Calculated properties

formula  symmetry  system  functional  result
HgK$_{2}$Se  Fm$\bar{3}$m  -  PET-MAD-S 1.6 (machine-learned potential)  lowest ω$_{opt}$(Γ) (< 0 if imaginary) 45.36 cm⁻¹
InSc$_{2}$Ag$_{3}$Se$_{6}$  C2/m  -  HSE06  density ρ 5.094 g/cm3; average nearest-neighbour interatomic distance 2.537 Å; a-axis lattice constant 6.936 Å; length of lattice vector b 12.01 Å; lattice constant c 8.178 Å; β (conventional cell) 106.5 deg
ZrNb3C2N2  P4/mmm  on the lattice of TiNb3C2N2  r2SCAN-L  density of electronic states g(E) within roughly 0.2 eV on either side of the Fermi level 0.369 states/eV per atom
dolomite-type BaB$_{2}$SnO$_{6}$  -  -1.5% (0001) biaxial strain  r2SCAN  lowest ω$_{opt}$(Γ) (< 0 if imaginary) 92.46 cm⁻¹; average electronic part of the relative permittivity 3.038; long-wavelength refractive index n$_{∞}$ averaged over polarisation directions 1.743; linear birefringence (e-ray index minus o-ray index) -0.084